{"compound": "a free-standing (001) film of 6 cation layers cut from monoclinic (P21/c) HfO2", "system": "2×1 cell, bare, doped with 2 La for Hf and 1 O vacancy per 53 Å² cell, dopants in the second cation layer", "method": "PBEsol on r2SCAN+rVV10 geometries", "remark": "not checked against measurements", "solution energy (taking up hexagonal La2O3 and giving off monoclinic HfO2) [eV per La]": 0.545, "change on doping in the vacuum-level step (face near the dopants minus far face) [eV]": -1.03}